First-principles data

formula  system  theory  remark  result
gas-phase reaction SeEt2 + HF → SeEtF + C2H6  -  CCSD(T)//PBE0-D3(BJ)  not checked against measurements  enthalpy change of the reaction at 298 K 71.6 kJ mol⁻¹
gas-phase reaction AsCl3 + NH3 → AsCl2(NH2) + HCl  -  ωB97M-V//PBE0-D3(BJ)  not checked against measurements  enthalpy change of the reaction at 298 K 31.9 kJ mol⁻¹; Gibbs free energy change of the reaction at 298 K and 1 bar 29 kJ mol⁻¹; Gibbs free energy change of the reaction at 500 K and 1 bar 27 kJ mol⁻¹; Gibbs free energy change of the reaction at 700 K and 1 bar 24 kJ mol⁻¹
exchange reaction Rh(CH2CHCH2)3(g) + SiH(CH3)3(g) → RhH(CH2CHCH2)2(g) + Si(CH2CHCH2)(CH3)3(g)  -  ωB97M-V//ωB97X-D3(BJ)  not checked against measurements  ΔH of reaction at 298 K 14.6 kJ mol⁻¹; Gibbs free energy change for the reaction at 100 °C and 1 bar 0.7 kJ mol⁻¹; Gibbs free energy change for the reaction at 200 °C and 1 bar -2.4 kJ mol⁻¹; Gibbs free energy change for the reaction at 300 °C and 1 bar -5.4 kJ mol⁻¹; Gibbs free energy change for the reaction at 400 °C and 1 bar -8.2 kJ mol⁻¹
homogeneous gas reaction CrO2Cl2 + H → CrO2Cl + HCl (abstraction by H)  -  PW6B95-D3(BJ)//ωB97X-D3(BJ)  the same calculation in ωB97M-V missed its lab check on transition metals' reaction enthalpies  ΔH of reaction at 298 K -155.2 kJ mol⁻¹
the gas-phase ligand exchange Al(CH3)2Cl + Al(C2H5)3 → Al(C2H5)(CH3)Cl + Al(C2H5)2(CH3)  -  CCSD(T)//ωB97X-D3(BJ)  not checked against measurements  ΔH of reaction at 298 K -0.7 kJ mol⁻¹
the gas-phase reaction Hf(OEt)4 → HfH(OEt)3 + MeCHO  -  ωB97M(2)//PBE0-D3(BJ)  not checked against measurements  enthalpy change of the reaction at 298 K 221.4 kJ mol⁻¹
the gas-phase reaction Al(CH3)3 + Si(OH)3(Si(OH)3) → Al(Si(OH)3)(CH3)2 + Si(OH)3(CH3)  second reactant: a molecular model of an oxygen vacancy, which is an Si-Si bond; surface modeled: silica  ωB97M-V//ωB97X-D3(BJ)  not checked against measurements; the pair has a much lower bound form, so the molecule may stay on the site instead  ΔH of reaction at 298 K -6.8 kJ mol⁻¹; Gibbs free energy change for the reaction at 100 °C and 1 bar -21.0 kJ mol⁻¹; Gibbs free energy change for the reaction at 200 °C and 1 bar -24.7 kJ mol⁻¹; Gibbs free energy change for the reaction at 300 °C and 1 bar -28.3 kJ mol⁻¹; Gibbs free energy change for the reaction at 400 °C and 1 bar -31.9 kJ mol⁻¹
gas-phase protolysis Mo(CH2CHCH2)Cp(CO)2 + HCOOH → Mo(CH2CHCH2)(HCOO)(CO)2 + CpH  -  ωB97M-V//ωB97X-D3(BJ)  this method missed its lab check on transition metals' reaction enthalpies  ΔH of reaction at 298 K 109.6 kJ mol⁻¹; Gibbs free energy change for the reaction at 100 °C and 1 bar 101.7 kJ mol⁻¹; Gibbs free energy change for the reaction at 200 °C and 1 bar 99.6 kJ mol⁻¹; Gibbs free energy change for the reaction at 300 °C and 1 bar 97.4 kJ mol⁻¹; Gibbs free energy change for the reaction at 400 °C and 1 bar 95.2 kJ mol⁻¹
gas-phase reaction Y(MeCp)3 + NH3 → Y(MeCp)2(NH2) + MeCpH  -  PBE0-D3(BJ)  not checked against measurements  enthalpy change of the reaction at 298 K 80.8 kJ mol⁻¹; ΔS_rxn at 298 K and 1 bar 48 J/(mol K)
exchange reaction TaBr5(g) + AlCl3(g) → TaBr4Cl(g) + AlBrCl2(g)  -  ωB97M-V//ωB97X-D3(BJ)  not checked against measurements  ΔH of reaction at 298 K -2.9 kJ mol⁻¹; Gibbs free energy change for the reaction at 100 °C and 1 bar -9.3 kJ mol⁻¹; Gibbs free energy change for the reaction at 200 °C and 1 bar -11.1 kJ mol⁻¹; Gibbs free energy change for the reaction at 300 °C and 1 bar -12.9 kJ mol⁻¹; Gibbs free energy change for the reaction at 400 °C and 1 bar -14.8 kJ mol⁻¹
the gas-phase reaction TaH5 + NH3 → TaH4(NH2) + H2  -  PBE0-D3(BJ)  not checked against measurements  enthalpy change of the reaction at 298 K -141.4 kJ mol⁻¹; ΔS_rxn at 298 K and 1 bar -25 J/(mol K)
gas-phase reaction SnCl3(NEtMe) → SnCl3(NHMe) + C2H4  -  ωB97M-V//PBE0-D3(BJ)  not checked against measurements  enthalpy change of the reaction at 298 K 82.8 kJ mol⁻¹; Gibbs free energy change of the reaction at 298 K and 1 bar 31 kJ mol⁻¹; Gibbs free energy change of the reaction at 500 K and 1 bar -5 kJ mol⁻¹; Gibbs free energy change of the reaction at 700 K and 1 bar -41 kJ mol⁻¹
gas-phase reaction Ru(tmm)(CO)3 → Ru(tmm)(CO)2 + CO  tmm: trimethylenemethane  ωB97M(2)//PBE0-D3(BJ)  the same calculation in ωB97M-V missed its lab check  molar reaction enthalpy at 298 K 192.5 kJ mol⁻¹
gas-phase reaction Al(CH3CH(CH2)CH3)I2 → Al(CH3)I2 + CH3CHCH2  -  optB88-vdW//PBE0-D3(BJ)  not checked against measurements  molar reaction enthalpy at 298 K 74.6 kJ mol⁻¹
gas-phase silylation reaction RhCl(PF3)2 + Si2H6 → Rh(SiH3)(PF3)2 + SiH3Cl  -  ωB97M-V//ωB97X-D3(BJ)  not checked against measurements  ΔH of reaction at 298 K -53.3 kJ mol⁻¹; Gibbs free energy change for the reaction at 100 °C and 1 bar -53.8 kJ mol⁻¹; Gibbs free energy change for the reaction at 200 °C and 1 bar -54.0 kJ mol⁻¹; Gibbs free energy change for the reaction at 300 °C and 1 bar -54.2 kJ mol⁻¹; Gibbs free energy change for the reaction at 400 °C and 1 bar -54.4 kJ mol⁻¹
gas-phase oxidative addition of CH3OH to PtCl2(CO)2 to form PtH(CH3O)Cl2(CO)2  -  CCSD(T)//ωB97X-D3(BJ)  the same calculation in ωB97M-V missed its lab check on transition metals' reaction enthalpies  ΔH of reaction at 298 K 167.4 kJ mol⁻¹